Simulation summary

Crystal, Space group, System, Theory, Remark, Result
β-Si₃N₄(0001) covered with NH₂ (6.0 nm⁻²) and NH (6.0 nm⁻²), -, "band of the symmetric C-H stretch of CH2 bonded to C and N (mixed with the symmetric C-H stretch of CH3 bonded to N; one mode per cell) at the reacting site before the step N-Hf(NH2)(NEtMe)2* + NH3 → N-Hf(NH2)2(NEtMe)* + HNEtMe (earlier: Hf(NEtMe)4 binds at N-H and loses NEtMe as HNEtMe, then NH3 replaces the grafted group's NEtMe with NH2, releasing HNEtMe), cell area 1.5 nm²", rev-vdW-DF2, such values missed their lab check in r2SCAN+rVV10, harmonic wavenumber 2807 cm-1
amorphous indium gallium oxide with an atomic In:Ga ratio of 1:5, -, "O atom (bonded to 1 In and 2 Ga; to 2 In and 2 Ga without the defect; 3.80 Å from the defect) at an O vacancy (charge +2; the missing O was bonded to 1 In and 2 Ga; nearest metals Ga at 2.1 Å, Ga at 2.4 Å, In at 2.5 Å, Ga at 3.6 Å and Ga at 3.6 Å)", LAK on r2SCAN geometries, "such values missed their lab check; a learned potential made the glass; includes a lasting rearrangement of the glass; the sign means little, as η is near 1", quadrupole coupling C_Q of ¹⁷O -3.58 MHz
amorphous gallium zinc oxide with an atomic Ga:Zn ratio of 1:2, -, "O atom (bonded to 1 Ga and 2 Zn; 3.49 Å from the defect) at an O vacancy holding two H (charge 0; as two H on metals; the missing O was bonded to 1 Ga and 3 Zn; nearest metals Ga at 1.8 Å, Zn at 2.1 Å, Zn at 2.2 Å, Zn at 3.1 Å and Zn at 3.2 Å)", LAK on r2SCAN geometries, such values missed their lab check; a learned potential made the glass; includes a lasting rearrangement of the glass, quadrupole coupling C_Q of ¹⁷O 3.76 MHz
a parallel bilayer of WSi2N4 sliding from AbBcBbA BcCaCcB to AbBcBbA CaAbAaC stacking, -, "at +2% biaxial strain, sites lettered from the bottom, anions in capitals", rev-vdW-DF2, not checked against measurements, lattice constant (fixed at the lone layer's with this strain) 2.967 Å; change in the electrostatic potential step (vacuum above minus below) -351.0 mV; switchable 2D polarization (half the magnitude of the change in the vertical dipole per area) 1.554 pC/m; peak interlayer shear stress 525 MPa; 2D elastic constant C11 of one layer 491.9 N/m; 2D elastic constant C12 of one layer 120.8 N/m
the reactant complex of the gas-phase ligand exchange Cu(iPr-amd) + TiCl4 → CuCl + Ti(iPr-amd)Cl3, -, "singlet; iPr-amd: N,N'-diisopropylacetamidinate", PBE0-D3(BJ)//ωB97X-D3(BJ), not checked against measurements, enthalpy at 298 K relative to the separated reactants -113.3 kJ/mol
tungsten interfacial diffusion at the coincidence-lattice interface of Mo(110) against Ta-terminated WC-type TaN(0001), -, "periodic interface cell with 15:14 surface cells, 0.4° between the lattices, TaN strain 1.4% × -0.7%", RPBE, the same calculation in r2SCAN missed its lab check; an idealized interface, segregation energy from its most stable site in bulk Mo (negative if bound) -0.01 eV
α-alumina, -, "V(O)-Y(Al) associate, total magnetic moment 0 μB for q = 0 and 1 μB for q = -1", DFT-HSE06, "such barriers missed their lab check, and real ones can be far lower", classical capture barrier from the configuration-coordinate curves (electron capture at charge 0) 0.00 eV; Marcus capture barrier (electron capture at charge 0) 0.00 eV
amorphous indium zinc oxide with an atomic In:Zn ratio of 2:1, -, "In atom (neighbours O at 2.09, 2.14, 2.21 and 2.23 Å; H at 2.14 Å; nearest metal In at 3.17 Å; 1.76 Å from the defect) at an O vacancy with one H 3.1 Å away (charge 0; as H on metal; the missing O was bonded to 3 In and 1 Zn; the metals nearest to the vacant site are In at 1.8 Å, In at 2.2 Å, In at 2.2 Å, In at 3.4 Å and In at 3.5 Å)", DFT-r2SCAN, a learned potential made the glass; the structure isn't a minimum in HSE06; this form is never the stable one in HSE06, net s spin on the atom (in its PAW sphere) 0.041 electrons; net p spin on the atom (in its PAW sphere) 0.041 electrons; net d spin on the atom (in its PAW sphere) 0.012 electrons
single Na_ad on TiN(111) + 1 ML O (adlayer at the next N lattice positions), -, -, transition-state theory on rev-vdW-DF2 with r2SCAN+rVV10's prefactor, the same calculation in r2SCAN+rVV10 missed its lab check on barriers; an idealized termination, rate per path of hopping in the easiest direction (25 °C) 1.9e+10 s⁻¹; rate per path of hopping in the easiest direction (100 °C) 5.3e+10 s⁻¹
amorphous In-Zn oxide (In:Zn = 1:2), -, "O atom (bonded to 2 In and 2 Zn; 3.62 Å from the defect) at interstitial H (charge +1; as a hydroxyl; nearest metals Zn at 2.3 Å, Zn at 2.4 Å, Zn at 2.5 Å, In at 2.6 Å and Zn at 2.7 Å)", DFT-r2SCAN, "not checked against measurements; a learned potential made the glass; includes a lasting rearrangement of the glass; without the cell's charged background, about 0.2 eV higher per unit of positive charge; with the core hole its sign may differ", initial-state O 1s binding-energy shift (relative to its element's mean in the defect-free film) -0.06 eV; initial-state O 1s binding-energy shift (relative to the same atom without the defect) -0.43 eV
reaction AlH(CH₃)₂* → AlH(CH₃)* + CH₃* on Al/Ni-terminated NiAl(110) precovered with 3.2 CH₂CHCH₂ per nm², -, surface cell area 0.94 nm², rev-vdW-DF2, the saddle has no imaginary mode on a rigid slab, Al-C distance in the transition state (breaking bond) 2.90 Å; net Bader charge on the adsorbate in the transition state -0.05 e; zero-point correction to the forward barrier -0.03 eV
Ca on Ga's site with added H near the interface of Al2O3 on GaN(0001), -, 3.3 Å into the GaN from its (0001) gallium-face interface with Al₂O₃ (interface 1), DFT-HSE06, one site in one model; a metastable level; its depth differs with its charge; this method missed its lab check, transition level above valence band of GaN (+1/0) 0.09 eV
a-SiO₂/a-InGaZnO₄ stack (model 2), -, O atom (bonded to 2 Si at 1.72 to 1.73 Å and 1 In at 2.19 Å; 4.6 Å from the defect's centre; 0.3 Å into the amorphous SiO2 from the interface) at an O vacancy (charge +2; 2.9 Å into the amorphous SiO2 from the interface) in a stack, PBEsol ΔSCF on HSE06 geometries, atoms' shifts narrowly missed their lab check; one small model of the interface; includes a wider rearrangement of the stack; atoms move off their sites; includes this model's interface dipole, final-state (screening) part of the O 1s shift (relative to the mean line inside the amorphous InGaZnO4 without the defect) 0.95 eV
bulk GaSb (F-43m) in which Be substitutes for 6.25% of the Ga (N_Be = 1.1×10²¹ cm⁻³), -, "neutral dopants in a periodic supercell, lattice constants fixed at the undoped r2SCAN+rVV10 values, without SOC", LAK on r2SCAN geometries, not checked against measurements, "band velocity relative to the undoped band's (corrected for the array's band folding, at the Fermi surface) 0.99; spectral weight kept by the unfolded band (at the Fermi surface) 99 %; share of the band on Be (at the Fermi surface) 1.4 %; share of the band on the replaced atom before doping (at the Fermi surface) 1.5 %"
orthorhombic Hf₀.₅Zr₀.₅O₂(100) film on an amorphous SiO₂ substrate, -, O atom (bonded to 2 Si at 1.59 Å with an angle of 145°; 4.7 Å from the defect's centre; 5.8 Å into the amorphous SiO2 from the other interface) at an O vacancy (charge 0; 3.0 Å into the amorphous SiO2 from the interface) in a stack, PBEsol ΔSCF on HSE06 geometries, atoms' shifts narrowly missed their lab check; one small model of the interface; the alloy is an ordered stand-in; includes this model's interface dipole, core-level O 1s binding-energy shift (relative to the mean line inside the orthorhombic Hf0.5Zr0.5O2 without the defect) 1.66 eV; initial-state part of the O 1s shift (relative to the mean line inside the orthorhombic Hf0.5Zr0.5O2 without the defect) -0.21 eV; final-state (screening) part of the O 1s shift (relative to the mean line inside the orthorhombic Hf0.5Zr0.5O2 without the defect) 1.87 eV
H₃O⁺-promoted hydrolysis of the Si–O bond in the Zr silicate model cluster SiF₃-OZr(OH)₃ in water, -, "3 extra explicit H2O, [etchant] = 1 M, associative pathway", LC-ωPBE-D3(BJ)/SMD//B3LYP-D4, "this method missed its lab check; the change with temperature is unreliable; the metal has fewer neighbors than in many solids, so may react far more easily than its film; the metal may hold too few waters; forms with a further bridge, which can be much lower, were left out", "log10 of the Eyring rate per bond in s⁻¹ (80 °C, 1 mol/L of etchant) 4.8; log10 of the Eyring rate per bond in s⁻¹ (160 °C, 1 mol/L of etchant) 5.8"
Ni₂Al₃, P3̄m1, "La diffusing by the vacancy mechanism, on the Ni sublattice, in a pair with one Ni vacancy", RPBE on r2SCAN geometries, the same calculation in r2SCAN missed its lab check; an upper bound, activation energy of diffusion at a fixed vacancy concentration 1.79 eV
"CH₃C(O)CHC(CH₂)O(ads) → CH₃CCHC(CH₂)O(ads) + O(ads) on NiSi(010) (Ni/Si termination, b < a < c)", -, -, r2SCAN+rVV10//rev-vdW-DF2, the same calculation in rev-vdW-DF2 missed its lab check, activation barrier from the adsorbed reactant 1.47 eV
reaction Ru(EtCp)(dmpd)* → Ru(EtCp)* + dmpd* on Ru(0001) precovered with 7.5 NH per nm², -, "1.59 nm² cell, dmpd: 2,4-dimethylpentadienyl", RPBE//rev-vdW-DF2, the layer has a lower arrangement that the search missed; DFT didn't follow the whole path; it binds differently on the clean surface; the clean surface's value is doubtful, "energy of the transition state less that on the clean surface, both relative to the gas 1.93 eV"
elementary step Si₂Cl₆* → 2SiCl₃* on CoSi₂(110) (Co/Si-terminated), -, -, harmonic transition-state theory on r2SCAN+rVV10//rev-vdW-DF2, the same calculation in rev-vdW-DF2 missed its lab check on barriers; DFT didn't follow the whole path, "log10 of the forward rate constant in s⁻¹ (200 °C) 7.5; log10 of the forward rate constant in s⁻¹ (300 °C) 8.3; log10 of the forward rate constant in s⁻¹ (400 °C) 8.8; log10 of the backward rate constant in s⁻¹ (300 °C, per site at unit coverages) -7.4; log10 of the reaction probability per collision from the gas (300 °C) -3.2"
C, Fd-3m, "Cd on C's site, charge +1, spin 3/2, about Td symmetry, nucleus: C with 4 C at 1.52 to 1.54 Å, 3.66 Å from the atom with the most spin, mean of 12 alike", PBEsol on HSE06 geometries, -, isotropic ¹³C hyperfine coupling a 2.01 MHz; axial ¹³C hyperfine coupling b (A∥ = a + 2b) 0.61 MHz; net spin on the atom (in its Voronoi cell) 0.011 electrons
P in a subsurface interstitial site below the mixed Si–Ti terminated (131) face of C54-phase TiSi₂, -, "cell axes ordered a < b < c, 1.4 P/nm², most stable subsurface site (2.15–4.3 Å)", BEEF-vdW on rescaled rev-vdW-DF2 geometries, "the same calculation in rev-vdW-DF2 missed its lab check on pure metals; metastable, as a structure with a displaced host atom lies over 1 eV lower", "absorption energy (P taken from gaseous PH3 minus 3/2 H2, negative if exothermic) 2.59 eV; energy relative to P on the surface 4.29 eV"
additional F atom in a-W₆₄B₂₀N₁₆, -, "one cell, ground-state site, nearby W at 2.12, 2.25 and 2.39 Å", DFT-r2SCAN, "a most stable site has a host atom moved to another place, and a lower one may have been missed; a learned potential made the glass", vibrational frequency of F in the fixed host (lowest of three modes) 225 cm⁻¹; vibrational frequency of F in the fixed host (middle of three modes) 244 cm⁻¹; vibrational frequency of F in the fixed host (highest of three modes) 409 cm⁻¹
reaction ScCp2Cl* + SiH3* → ScCp2* + SiH3Cl* on Sc/Si-terminated ScSi(010) (axes c < a < b), -, -, RPBE//rev-vdW-DF2, -, activation barrier from the separately adsorbed reactants 1.64 eV
Zr–O bond rupture upon HF₂⁻ attack on the Zr-silicate model compound Zr(OSiH₃)₂(OH)-OSiH₃ in aqueous media, -, "3 additional explicit H₂O, etchant at 1 mol L⁻¹, path starting with binding of the new group at the metal center", r2SCAN-D4/SMD//B3LYP-D4, "this method missed its lab check; another path, with a much lower barrier, may be taken instead; the metal has fewer neighbors than in many solids, so may react far more easily than its film; the metal may hold too few waters; ωB97M-V's barriers on metals are below measured ones; forms with a further bridge, which can be much lower, were left out", "Gibbs energy barrier at 25 °C (largest rise from the reactants or any minimum reached first) 56.2 kJ/mol; log10 of the Eyring rate per bond in s⁻¹ (25 °C, 1 mol/L of etchant) 2.9"
reaction Ru(acac)(CO)* → Ru(acac)* + CO* on Al/Ru-terminated RuAl(110), -, acac: acetylacetonate, r2SCAN+rVV10//rev-vdW-DF2, this method puts whole depositions too far uphill; the slab's lower magnetic state isn't used, reaction energy (each species adsorbed separately) 0.06 eV
gas-phase dissociation ScCp2H → ScCpH + Cp, -, -, ωB97M-V//ωB97X-D3(BJ), not checked against measurements, bond dissociation energy at 0 K 4.35 eV
hafnium oxide (HfO₂), Pca2₁, "C(O), charge +3, at a 4-fold site of O, C1 symmetry, local vibrational mode: the 2nd highest of 2, an asymmetric O-C-O stretch", RPBE at r2SCAN's lattice, "its lab check passed, but had no case like this", harmonic wavenumber 965 cm-1
gas-phase ligand-exchange reaction GaF₃ + SiH₂I₂ → GaF₂I + SiH₂FI, -, -, CCSD(T)//ωB97X-D3(BJ), "not checked against measurements; its basis overbinds saddles with such heavy atoms, so the barrier is probably too low", "activation enthalpy at 298 K (from separated reactants, singlet path) -40.2 kJ/mol"
OH-covered a-Ta₂O₅ with 4.7 OH nm⁻², -, "reaction O-H* + O-AlCl2* → (O)2AlCl* + HCl (later ligand exchange; following O-H* + AlCl3 → O-AlCl2* + HCl; the grafted Al is bonded to one O and two OH of the surface), 1.27 nm² surface cell", transition-state theory on r2SCAN+rVV10, this method missed its lab check on barriers; one patch of a glass that a learned potential made; the products lie above the transition state, log10 of the rate constant of crossing the barrier in s⁻¹ (100 °C) -0.3; log10 of the rate constant of crossing the barrier in s⁻¹ (200 °C) 2.5; log10 of the rate constant of crossing the barrier in s⁻¹ (300 °C) 4.4; log10 of the rate constant of crossing the barrier in s⁻¹ (400 °C) 5.7
amorphous gallium zinc oxide with an atomic Ga:Zn ratio of 1:1, -, "Zn atom (bonded to 5 O; 3.07 Å from the defect) at interstitial H (charge -1; as H on metal; nearest metals Zn at 1.7 Å, Zn at 1.7 Å, Zn at 2.8 Å, Zn at 3.1 Å and Ga at 3.2 Å)", HSE06 on r2SCAN geometries, "such values missed their lab check; a learned potential made the glass; usually not the lowest form at this charge; the sign means little, as η is near 1", quadrupole coupling C_Q of ⁶⁷Zn -6.8 MHz
second saddle point on the path by which F⁻ cleaves the Si–O bond of the SiO₂ model compound Si(OSiH₃)(OH)₂-OSiH₃ in water, -, "1 further explicit water, etchant at 1 mol/L, associative path; at this point: Si-O breaks", ωB97M-V/SMD//B3LYP-D4, -, Si-O Wiberg bond order (bond to the leaving group) 0.20; intrinsic atomic orbital charge on the central Si 1.95 e; intrinsic atomic orbital charge on the leaving O -1.07 e